wurtzite-derived N3PZn2 ([100] axis strained uniaxially by +1%) was studied in r2SCAN, where its volume equals 10.5 Å3/atom.

Within r²SCAN+SOC, monoclinic HfMoSi6Ti in P2, #3 is found to have a volume of 14.4 Å3/atom.

Within r²SCAN-L, orthorhombic CdHgS3SeZn2 in Amm2, #38 (+1.5% (100) biaxial strain) is found to have a volume of 23.9 Å3/atom.

trigonal Cd7MgS8 in P3m1, #156 was studied in rSCAN, where its calculated E_gap equals 1.85 eV.

Ac4Se3STe2 in Cm was studied in MACE-MPA-0+D3(BJ) (machine-learned potential), where its volume equals 33.0 Å3/atom.

rhombohedral Al4As4CdS in R3m, #160 (+1% (10-10) biaxial strain) was studied in r2SCAN, where its volume equals 23.6 Å3/atom.

LaPtO4 in P-1 was studied in HSE06, where its volume equals 14.5 Å3/atom.

Within PBEsol, monoclinic GeH6K2Si in Pm, #6 is found to have a volume of 15.6 Å3/atom.

rhombohedral Ga2Mg2O5 in R3m, #160 was studied in PBEsol (remark: doubtful), where its direction-averaged hole mass mh (harmonic mean) equals 3.013 m₀.

Within LDA, hexagonal GeLa2Ni3 in P-6m2, #187 is found to have an E_f of -0.50 eV per atom.

Within MACE-MPA-0 (machine-learned potential), rhombohedral Ge2SSe3Sn2 in R3m, #160 is found to have a single-crystal elastic constant C44 of 12.59 GPa, a ν (Hill average) of 0.280, a polycrystalline longitudinal sound velocity of 2.516 km/s, an aggregate shear-wave velocity VS of 1.390 km/s and a Debye characteristic temperature from elastic data of 157.4 K.

hexagonal AlInPd2 in P63/mmc, #194 was studied in MACE-MPA-0 (machine-learned potential), where its Debye characteristic temperature from elastic data equals 268.7 K.